Computed values

With r²SCAN, we obtain for an extra S atom in amorphous W2N (in one cell, at the highest saddle of the easiest endless path, with nearby atoms W 2.29, W 2.35, W 2.38, W 2.40, W 2.40, N 2.48, N 2.59 Å away) (remark: a learned potential made the glass; no mode is imaginary here, as the unstable one also moves the host) a lowest of the three local vibrational mode (LVM) frequencies of S in the frozen host of 290 cm⁻¹, a S vibrational frequency (host atoms fixed, middle of three modes) of 387 cm⁻¹ and a highest of the three S vibrational frequencies with host atoms fixed of 482 cm⁻¹.